According to r²SCAN molecular dynamics, a primary Mo recoil in MoS2 (2H phase, CN = 6 (S), 150-atom supercell, T = 0 K, r2SCAN+rVV10 lattice parameters, v₀ ∥ [-1 0.73 0.27 -0.02], 55° from a bond axis, miss distance 0.8 Å to the Mo atom 3.1 Å ahead, single MD trajectory, 42.8 eV PKA) has a number of vacant Mo sites left of 1, a number of vacant S sites left of 0.00, a number of atoms left out of place (interstitial, shifted or on another element's site) of 1, a number of atoms that took a like atom's site of 1 and a final distance of the struck atom from its site of 3.2 Å.